Computed values

crystal  symmetry  system  theory  density of states within about 0.4 eV of the Fermi level [states/eV per atom]
Mo3WS4Te4  #6  biaxially strained by +1% in the (001) plane  LDA  0.367